Calculated properties

- Ag2 Ba1 S3 Sn1 Te1 (space group P1): r2SCAN+rVV10 n(Ag 4d) per atom summed over filled states 9.8, occupied Ag 4d band centre relative to the VBM -4.21 eV, n(Ba 5p) per atom summed over filled states 6.0, occupied Ba 5p band centre relative to the VBM -13.64 eV, n(Sn 5s) per atom summed over filled states 1.2, occupied Sn 5s band centre relative to the VBM -9.33 eV
- Au1 Bi1 Sb1 (space group P213): r2SCAN+rVV10 n(Sb 5s) per atom summed over filled states 1.8, DOS-weighted average of E − E_F over occupied Sb 5s states -9.22 eV, n(Sb 5p) per atom summed over filled states 3.4, DOS-weighted average of E − E_F over occupied Sb 5p states -3.15 eV
- Ba2 O2 Ru1 Se2 (space group C2/m): r²SCAN n(Se 4p) per atom summed over filled states 4.9, occupied Se 4p band centre relative to the VBM -2.12 eV
- BaSr2Sb2 (space group P-3m1): r2SCAN+rVV10 n(Ba 5p) per atom summed over filled states 6.0, occupied Ba 5p band centre relative to the VBM -13.29 eV, n(Sb 5s) per atom summed over filled states 1.8, occupied Sb 5s band centre relative to the VBM -7.71 eV, n(Sb 5p) per atom summed over filled states 5.0, occupied Sb 5p band centre relative to the VBM -0.84 eV
- Y2Sc6Zr (space group P-62m): r²SCAN n(Y 4d) per atom summed over filled states 2.4, DOS-weighted average of E − E_F over occupied Y 4d states -0.99 eV, n(Sc 3d) per atom summed over filled states 1.8, DOS-weighted average of E − E_F over occupied Sc 3d states -0.85 eV, n(Zr 4d) per atom summed over filled states 3.4, DOS-weighted average of E − E_F over occupied Zr 4d states -0.98 eV
- Bi2 Ca1 O10 P2 (space group Fdd2): r²SCAN n(Bi 6s) per atom summed over filled states 1.9, occupied Bi 6s band centre relative to the VBM -9.02 eV, n(Bi 6p) per atom summed over filled states 1.2, occupied Bi 6p band centre relative to the VBM -5.37 eV, n(P 3p) per atom summed over filled states 1.0, occupied P 3p band centre relative to the VBM -6.21 eV
- C15H13FN2O3 (space group P-1): r2SCAN+rVV10 n(N 2p) per atom summed over filled states 3.6, occupied N 2p band centre relative to the VBM -6.44 eV, n(F 2p) per atom summed over filled states 5.3, occupied F 2p band centre relative to the VBM -6.22 eV
- C2 Ga1 Mo2 Ti1 (space group P63/mmc): r²SCAN n(Ga 4p) per atom summed over filled states 2.1, DOS-weighted average of E − E_F over occupied Ga 4p states -3.84 eV, n(C 2p) per atom summed over filled states 3.2, DOS-weighted average of E − E_F over occupied C 2p states -4.59 eV
- BaH2Te2O8 (space group P21/c): r²SCAN n(Te 5p) per atom summed over filled states 1.3, occupied Te 5p band centre relative to the VBM -5.24 eV, n(O 2p) per atom summed over filled states 5.0, occupied O 2p band centre relative to the VBM -2.33 eV
- Co2 Ni2 Pt7 (space group P-1): r²SCAN n(Co 3d) per atom summed over filled states 7.6, DOS-weighted average of E − E_F over occupied Co 3d states -2.72 eV, n(Ni 3d) per atom summed over filled states 8.7, DOS-weighted average of E − E_F over occupied Ni 3d states -2.20 eV, n(Pt 5d) per atom summed over filled states 9.0, DOS-weighted average of E − E_F over occupied Pt 5d states -3.61 eV
- Ho2(CO3)(OH)4 (space group P21/c): r2SCAN+rVV10 n(O 2p) per atom summed over filled states 4.9, occupied O 2p band centre relative to the VBM -2.45 eV
- Ag8InAl2 (space group P-1): r²SCAN n(Al 3p) per atom summed over filled states 2.7, DOS-weighted average of E − E_F over occupied Al 3p states -3.33 eV
- Al1 Sn1 Zr2 (space group P21/m): r²SCAN n(Sn 5p) per atom summed over filled states 2.9, DOS-weighted average of E − E_F over occupied Sn 5p states -2.96 eV
- Ra3Mg2Sb4 (space group C2/m): r2SCAN+rVV10 n(Sb 5s) per atom summed over filled states 1.8, DOS-weighted average of E − E_F over occupied Sb 5s states -8.70 eV, n(Sb 5p) per atom summed over filled states 4.7, DOS-weighted average of E − E_F over occupied Sb 5p states -1.85 eV
- Co1 In1 Ni1 Zr1 (space group F-43m): r²SCAN n(Zr 4d) per atom summed over filled states 3.3, DOS-weighted average of E − E_F over occupied Zr 4d states -2.50 eV, n(Co 3d) per atom summed over filled states 7.8, DOS-weighted average of E − E_F over occupied Co 3d states -2.28 eV, n(Ni 3d) per atom summed over filled states 8.8, DOS-weighted average of E − E_F over occupied Ni 3d states -2.26 eV
- O7 P2 V1 Zn1 (space group P21/c): r2SCAN+U n(Zn 3d) per atom summed over filled states 10, occupied Zn 3d band centre relative to the VBM -6.75 eV, n(V 3d) per atom summed over filled states 3.4, occupied V 3d band centre relative to the VBM -0.68 eV, n(P 3p) per atom summed over filled states 1.0, occupied P 3p band centre relative to the VBM -8.00 eV
- Hf1 Pt2 Zn1 (space group Fm-3m): r²SCAN n(Hf 5d) per atom summed over filled states 3.1, DOS-weighted average of E − E_F over occupied Hf 5d states -3.67 eV, n(Pt 5d) per atom summed over filled states 9.0, DOS-weighted average of E − E_F over occupied Pt 5d states -3.86 eV, n(Zn 3d) per atom summed over filled states 10, DOS-weighted average of E − E_F over occupied Zn 3d states -7.59 eV
- Ga3 N5 Sr3 (space group P-1): r²SCAN n(Ga 4s) per atom summed over filled states 0.8, occupied Ga 4s band centre relative to the VBM -7.24 eV, n(Ga 4p) per atom summed over filled states 1.1, occupied Ga 4p band centre relative to the VBM -3.37 eV, n(N 2p) per atom summed over filled states 4.5, occupied N 2p band centre relative to the VBM -1.82 eV
- Ir1 Pd2 Te2 (space group Ibam): r²SCAN n(Pd 4d) per atom summed over filled states 9.3, DOS-weighted average of E − E_F over occupied Pd 4d states -2.96 eV, n(Ir 5d) per atom summed over filled states 8.0, DOS-weighted average of E − E_F over occupied Ir 5d states -3.36 eV, n(Te 5s) per atom summed over filled states 1.8, DOS-weighted average of E − E_F over occupied Te 5s states -12.55 eV
- Al1 I6 O18 Rb2 (space group R-3): r²SCAN n(Rb 4p) per atom summed over filled states 6.0, DOS-weighted average of E − E_F over occupied Rb 4p states -8.02 eV, n(Al 3p) per atom summed over filled states 0.7, DOS-weighted average of E − E_F over occupied Al 3p states -4.88 eV, n(I 5p) per atom summed over filled states 2.2, DOS-weighted average of E − E_F over occupied I 5p states -5.05 eV
- Ba1 Ga1 In1 Pd2 (space group P4/nmm): r²SCAN n(Ba 5p) per atom summed over filled states 5.9, DOS-weighted average of E − E_F over occupied Ba 5p states -13.47 eV, n(Pd 4d) per atom summed over filled states 9.4, DOS-weighted average of E − E_F over occupied Pd 4d states -3.06 eV, n(In 5s) per atom summed over filled states 1.3, DOS-weighted average of E − E_F over occupied In 5s states -5.39 eV
- Rh1 Sb1 Sn1 (space group P21/c): r²SCAN n(Rh 4d) per atom summed over filled states 8.4, DOS-weighted average of E − E_F over occupied Rh 4d states -2.62 eV, n(Sn 5s) per atom summed over filled states 1.5, DOS-weighted average of E − E_F over occupied Sn 5s states -7.00 eV, n(Sn 5p) per atom summed over filled states 2.4, DOS-weighted average of E − E_F over occupied Sn 5p states -3.05 eV
- Ag1 In1 S4 Sn1 (space group Imma): r²SCAN n(Ag 4d) per atom summed over filled states 9.8, occupied Ag 4d band centre relative to the VBM -2.79 eV, n(In 5s) per atom summed over filled states 0.9, occupied In 5s band centre relative to the VBM -6.04 eV, n(In 5p) per atom summed over filled states 1.5, n(Sn 5s) per atom summed over filled states 1.2
- In1 N2 Sc4 Si1 (space group P-6m2): r²SCAN n(Si 3p) per atom summed over filled states 3.0, DOS-weighted average of E − E_F over occupied Si 3p states -2.49 eV, n(N 2p) per atom summed over filled states 4.2, DOS-weighted average of E − E_F over occupied N 2p states -4.16 eV